First-principles data

Task: estimate the PBE0 result for TiZrSr₂O₆ (P4/mmm).
Answer: calculated energy band gap 4.68 eV

Q: What does LDA+U give for CuCrO2 (C2/m)?
A: The magnetic moment per atom is 0.00 Bohr magnetons per atom.

Task: estimate the DFT (PBE) result for SnTiS₄ (P4̄m2).
Answer: atomic volume 20.9 Å³ per atom

Task: estimate the DFT-LDA result for an ultrathin sheet of BiSbSe₃ (strained +4.8% along both in-plane axes) (remark: doubtful).
Answer: E_vac − E_CBM 5.96 eV

Task: estimate the PET-OMAD-S (machine-learned potential) result for CuAg₃Cl₂Br₂ (R3̄m).
Answer: elastic tensor component C11 -0.17 GPa, elastic tensor component C12 114.5 GPa, elastic tensor component C13 52.57 GPa, elastic tensor component C33 70.25 GPa and elastic tensor component C44 11.22 GPa

Q: What does DFT-LDA give for bismuth antimonide (R3m)?
A: The atomic volume is 32.0 Å³ per atom.

Q: What does DFT (PBE) give for CuPt-ordered GaP₀.₅As₀.₅ (ε_[112̄0] = +1.5%, uniaxial)?
A: The unit-cell parameter c is 19.45 Å, the crystallographic density Dx is 4.541 g/cc, the average nearest-neighbor distance is 2.412 Å, the shortest P–neighbor distance in the first coordination shell is 2.387 Å and the longest P–X distance (X = first-shell neighbor) is 2.433 Å.

Q: What does PBE+D3(BJ) give for InGa3Se4 (P3m1) (+2.4% uniaxial strain along [11-20], other dimensions held)?
A: The average nearest-neighbor distance is 2.518 Å, the shortest Ga–neighbor distance in the first coordination shell is 2.452 Å and the longest Ga–X distance (X = first-shell neighbor) is 2.625 Å.

Q: What does PET-OMAD-S (machine-learned potential) give for Hf2Ti3N5 (Immm) (-1.5% biaxial strain in the (010) plane)?
A: The strain energy is 9.231 meV/atom and the ⟨σ∥⟩ (tension positive) is -10.08 GPa.

Q: What does DFT (PBEsol) give for Ti₃SrBa₂O₉ (P4/mmm) (uniaxially strained by -4.5% along [100], zero transverse strain) (remark: doubtful)?
A: The reciprocal of the direction-averaged inverse hole effective mass is 1.148 mₑ.

Task: estimate the EAM (force field) result for Ag₂Mo₅ (Fmmm).
Answer: Voigt–Reuss–Hill shear modulus 77.97 GPa, E_VRH 205.5 GPa, Poisson's ratio (Voigt–Reuss–Hill average) 0.318, polycrystalline longitudinal sound velocity 5.374 km s⁻¹, polycrystalline shear wave velocity 2.777 km s⁻¹ and ΘD (elastic) 364.9 K

Q: What does DFT-LDA give for VCuKN₂ (P4̄m2)?
A: The DOS within ~0.2 eV of EF is 0.479 states/eV per atom, the spin polarization near the Fermi level is -2.72 % and the largest single-site spin moment (m_max) is 0.128 Bohr magnetons.

Task: estimate the DFT (PBEsol) result for CoFeSi₄ (R3̄m) (+2.4% biaxial strain parallel to (0001)).
Answer: lattice strain perpendicular to the (0001) planes -2.234 %

Task: estimate the PET-OMAD-S (machine-learned potential) result for TlCdHg₄Sr₂ (R3̄m).
Answer: bulk modulus K 39 GPa

Q: What does PET-OMat-S (machine-learned potential) give for ordered Sn₀.₁₂₅Si₀.₃₇₅Ge₀.₅ (Pmm2) (+2% biaxial strain in (001), no Poisson relaxation) (remark: without LO-TO splitting)?
A: The highest phonon wavenumber at q = 0 (without LO–TO splitting) is 371 1/cm.

Q: What does DFT (PBEsol) give for Al4P2AsSb (Pmm2)?
A: The reciprocal of the direction-averaged inverse hole effective mass is 0.360 mₑ, the Voigt–Reuss–Hill shear modulus is 38.90 GPa, the E_VRH is 99.10 GPa, the Poisson's ratio (Voigt–Reuss–Hill average) is 0.274 and the empirically estimated Vickers hardness is 5.874 GPa.